AlN(10-10) with adsorbed NH2 (one per top Al) and H (one per top N), reaction N-H* + N-Ta(NH2)4* → (N)2Ta(NH2)3* + NH3 (condensation; following N-H* + TaCl5 → N-TaCl4* + HCl and then N-TaCl4* + NH3 → N-TaCl3(NH2)* + HCl and then N-TaCl3(NH2)* + NH3 → N-TaCl2(NH2)2* + HCl and then N-TaCl2(NH2)2* + NH3 → N-TaCl(NH2)3* + HCl and then N-TaCl(NH2)3* + NH3 → N-Ta(NH2)4* + HCl; the grafted Ta is bonded to one N of the surface), in-plane supercell area 0.93 nm²; r2SCAN+rVV10 (remark: a surface group had already gained or lost an atom, unlike in the equation; the starting fragment isn't quite the equation's); d_Ta-N (new bond, final state) 2.12 angstrom